Crystal	Symmetry	Case	Theory	Strain energy [meV atom⁻¹]	Uniaxial normal stress (compression negative) [GPa]
ordered In₀.₅Ga₀.₅Se	R3m	uniaxial strain ∥ [11-20]: +3.6%, transverse dimensions constant	PBE+D3(BJ)	7.164	2.449
ordered Hf₀.₂₅Ti₀.₇₅O₂	Immm	uniaxial strain ∥ [010]: -0.75%	PET-OMAD-S (machine-learned potential)	0.746	-2.930